Simulation summary

Crystal & Symmetry & Functional & Result \\
\hline
B1 strontia & - & Boltzmann equation in r2SCAN & wave-like tunneling fraction of the lattice thermal conductivity at 600 K from the Boltzmann transport equation with r2SCAN 3.04 %; ratio of largest to smallest principal lattice thermal conductivity at 600 K from the phonon Boltzmann equation at the r²SCAN level 1.00; lattice contribution to the thermal conductivity along the least conducting axis at 600 K, calculated by solving the BTE with the r²SCAN functional 5.91 W/(m K); average phonon broadening relative to mode frequency at 600 K from the BTE with the r2SCAN functional 6.84 %; r2SCAN direction-averaged lattice thermal conductivity κ_L at 600 K 5.91 W/(m K) \\
orthorhombic Mg₃Nb₂O₈ & Cmce, No. 64 & PBE0 & magnetization M 0.00 μB/atom \\